First-principles data

crystal & system & theory & remark & result \\
\hline
SiO$_2$/4H-SiC(11$\bar{2}$0) & C atom (bonded to 3 Si at 1.77 to 1.78 Å; 2.1 Å from the defect's centre; 2.0 Å into the 4H-SiC from the interface) at a Si vacancy (charge -3; spin moment 1 μB; 3.8 Å into the 4H-SiC from the interface) in a stack & PBEsol ΔSCF on HSE06 geometries & atoms' shifts narrowly missed their lab check; one small model of the interface & initial-state part of the C 1s shift (relative to the mean line inside the 4H-SiC without the defect) -2.78 eV; final-state (screening) part of the C 1s shift (relative to the mean line inside the 4H-SiC without the defect) -0.03 eV \\
α-cristobalite SiO2(101) with 4.9 single silanols per nm² & C atom (in C7H17HfN2O2; bonded to H and 2 O) of the adsorbed product of the step O-Hf(NEtMe)3* + HCOOH → O-Hf(NEtMe)2(O2CH)* + HNEtMe (earlier: Hf(NEtMe)4 binds at O-H and loses NEtMe as HNEtMe), coverage 0.61 per nm² & r2SCAN ΔSCF on r2SCAN+rVV10 geometries & not checked against measurements; the product may have lower forms & initial-state part of the C 1s shift (relative to C bonded to H and 2 O in gaseous HCOOH) 0.88 eV \\
half-monolayer (2×1) phase of O in triply coordinated sites on Mo(110) & C atom (in C4H10O3P; bonded to 3 H and C) of reacted BuPO3H2 (split into C4H10O3P (on Mo) and H (on O)), coverage 0.55 per nm² & r2SCAN ΔSCF on r2SCAN+rVV10 geometries & not checked against measurements; other products may be lower & initial-state part of the C 1s shift (relative to C bonded to 3 H and C in gaseous BuPO3H2, after adding the adsorbate-free surface's work function) 0.49 eV \\
clean h-La$_2$O$_3$(0001) surface & C atom (in C6H18HfN3; bonded to 3 H and N; one of 6 alike) of the adsorbed product of the step Hf(NMe2)4 → Hf(NMe2)3* + NMe2*, coverage 0.83 per nm² & r2SCAN ΔSCF on r2SCAN+rVV10 geometries & not checked against measurements; the product may have lower forms & initial-state part of the C 1s shift (relative to C bonded to 3 H and N in gaseous Hf(NMe2)4, a mean over 8 such atoms) -0.43 eV \\
bare (10$\bar{1}$0) face of AlN & C atom (bonded to O and 2 C) of intact adsorbed hexafluoroacetylacetone (enol), coverage 1.08 per nm² & r2SCAN ΔSCF on r2SCAN+rVV10 geometries & not checked against measurements; at best metastable, as a reacted form is lower & initial-state part of the C 1s shift (relative to C bonded to O and 2 C in gaseous Hhfac, 1.23, 1.43 and 1.54 Å from its heavy neighbours) -1.27 eV \\
bare (100) face of TiN & C atom (in C4H12NSi; bonded to 3 H and C; one of 3 alike) of the adsorbed product of the step SiH2(NHtBu)2 → SiH2(NHtBu)* + NHtBu*, coverage 0.86 per nm² & r2SCAN ΔSCF on r2SCAN+rVV10 geometries & not checked against measurements; the program warned about the relaxation's electronic state; the product may have lower forms & initial-state part of the C 1s shift (relative to C bonded to 3 H and C in gaseous SiH2(NHtBu)2, after adding the adsorbate-free surface's work function) 0.57 eV \\
bare Al(111) slab & C atom (in C6H5CoO; bonded to H, 2 C and Co; one of 5 alike) of the adsorbed product of the step CoCp(CO)2 → Co(C5H5)(CO)* + CO*, coverage 0.91 per nm² & r2SCAN ΔSCF on r2SCAN+rVV10 geometries & not checked against measurements; the product may have lower forms & initial-state part of the C 1s shift (relative to C bonded to H, 2 C and Co in gaseous CoCp(CO)2, after adding the adsorbate-free surface's work function) 0.39 eV \\
H-covered Ru(0001) (θ = 1 ML, fcc sites) & C atom (in C12H31MoN4, which has no bond to the surface; bonded to 3 H and N; C-N 1.48 Å; one of 3 alike) of reacted Mo(NtBu)2(NMe2)2 (turned into C12H31MoN4 (with H from the slab, with no bond to the surface)), coverage 0.63 per nm² & r2SCAN ΔSCF on r2SCAN+rVV10 geometries & not checked against measurements; other products may be lower & initial-state part of the C 1s shift (relative to C bonded to 3 H and N in gaseous Mo(NtBu)2(NMe2)2, after adding the adsorbate-free surface's work function) 2.26 eV \\
bare Pt(111) & C atom (in C2H5Al; bonded to 3 H and C) of reacted AlEt3 (split into C2H5Al (on Pt) and 2 × C2H5 (on Pt)), coverage 0.94 per nm² & r2SCAN ΔSCF on r2SCAN+rVV10 geometries & not checked against measurements; other products may be lower & initial-state part of the C 1s shift (relative to C bonded to 3 H and C in gaseous AlEt3, after adding the adsorbate-free surface's work function) 1.38 eV \\
monoclinic HfO$_2$($\bar{1}$11) fluorinated to 18.3 F atoms/nm² & C atom (bonded to 2 O and C) of intact adsorbed EtCOOH, coverage 0.76 per nm² & r2SCAN ΔSCF on r2SCAN+rVV10 geometries & not checked against measurements; the surface is metastable, as it has a lower form; a bond of the surface opens & initial-state part of the C 1s shift (relative to C bonded to 2 O and C in gaseous EtCOOH) 2.52 eV \\
pristine CoSi$_2$(111) terminated by a complete Si–Co–Si triple layer & C atom (bonded to 3 H and C) of intact adsorbed HNEtMe, coverage 0.91 per nm² & r2SCAN ΔSCF on r2SCAN+rVV10 geometries & not checked against measurements & initial-state part of the C 1s shift (relative to C bonded to 3 H and C in gaseous HNEtMe, after adding the adsorbate-free surface's work function) 1.92 eV \\
bare MgO(100) & C atom (bonded to 3 F and C; C-F 1.32 to 1.37 Å, C-C 1.54 Å) of intact adsorbed hexafluoroacetylacetone (enol), coverage 0.71 per nm² & r2SCAN ΔSCF on r2SCAN+rVV10 geometries & not checked against measurements; at best metastable, as a reacted form is lower; a bond of the surface opens & initial-state part of the C 1s shift (relative to C bonded to 3 F and C in gaseous Hhfac, 1.32, 1.34, 1.35 and 1.54 Å from its heavy neighbours) -0.86 eV \\
bare Ta(110) & C atom (bonded to 3 H and Si; one of 3 alike) of intact adsorbed SiMe3(NMe2), coverage 0.81 per nm² & r2SCAN ΔSCF on r2SCAN+rVV10 geometries & not checked against measurements & initial-state part of the C 1s shift (relative to C bonded to 3 H and Si in gaseous SiMe3(NMe2), after adding the adsorbate-free surface's work function) 1.90 eV \\
bare (111) face of Cu$_2$O & C atom (bonded to H and 2 C; one of 3 alike) of intact adsorbed pyridine, coverage 0.81 per nm² & r2SCAN ΔSCF on r2SCAN+rVV10 geometries & not checked against measurements; another termination may be more stable; the surface is metastable, as it has a lower form; includes a rearrangement of the slab & initial-state part of the C 1s shift (relative to C bonded to H and 2 C in gaseous pyridine, a mean over 3 such atoms) 1.58 eV \\
bare Rh(111) slab & C atom (in C4H10NSi; bonded to 2 H, N and C; one of 2 alike) of reacted SiH3(NEt2) (split into C4H10NSi (on Rh) and 3 × H (on Rh)), coverage 1.01 per nm² & r2SCAN ΔSCF on r2SCAN+rVV10 geometries & not checked against measurements; other products may be lower & initial-state part of the C 1s shift (relative to C bonded to 2 H, N and C in gaseous SiH3(NEt2), after adding the adsorbate-free surface's work function) 1.05 eV \\
adsorbate-free β-Si$_3$N$_4$(0001) & C atom (bonded to O and Mo; C-O 1.13 Å, C-Mo 2.14 Å) of intact adsorbed Mo(CO)6, coverage 0.67 per nm² & r2SCAN ΔSCF on r2SCAN+rVV10 geometries & not checked against measurements; the surface is metastable, as it has a lower form; at best metastable, as a reacted form is lower & initial-state part of the C 1s shift (relative to C bonded to O and Mo in gaseous hexacarbonylmolybdenum) 0.75 eV \\